DFT results

Q: What does DFT (PBE) give for TiVO4 (I-4m2, no. 119) (under 8 GPa)?
A: The volume per atom is 10.8 Å^3/atom.

Task: estimate the DFT (PBEsol) result for NaCrSe2 (R-3m, no. 166) (remark: doubtful).
Answer: harmonic mean of the directional hole effective masses 2.978 m0

Task: estimate the MACE-MPA-0 (machine-learned potential) result for MoSiC2 (P3m1).
Answer: volume per atom 11.5 Å^3/atom

Q: What does r2SCAN meta-GGA give for In6AlGaP8 (Amm2) (remark: doubtful)?
A: The electronic density of states near the Fermi level (within about 0.4 eV) is 0.386 states/eV per atom.

Q: What does SevenNet-0 (machine-learned potential) give for La4CuGaO8 (C2/m, no. 12)?
A: The volume per atom is 14.3 Å^3/atom.

Task: estimate the DFT (PBEsol) result for RbAgCuBr4 (P4_2/mmc, no. 131) ((100) in-plane biaxial strain of +2%).
Answer: unit-cell edge length c 9.638 Å, mass density 3.888 g/cm³, mean distance to the closest neighbouring atom 2.607 Å, shortest center-to-vertex distance in the Br coordination polyhedron 2.424 Å, maximum first-shell bond length around bromine 2.632 Å and out-of-plane strain ε⊥ for the (100) orientation -1.367 %

Q: What does DFT (PBEsol) give for TaNbC2 (R-3m, no. 166) ((0001) in-plane biaxial strain of +2.25%)?
A: The electronic density of states near the Fermi level (within about 0.2 eV) is 0.337 states/eV per atom, the average Fermi velocity is 7.392 10⁵ m/s, the E_strained − E_unstrained is 21.39 meV atom⁻¹ and the average in-plane stress (tensile positive) is 13.41 GPa.

Task: estimate the DFT-LDA result for CuSe (P4/nmm, no. 129) (remark: doubtful: it includes the strain energy of another functional's geometry).
Answer: relative energy E_rel (reference: P63/mmc structure) 22.79 meV atom⁻¹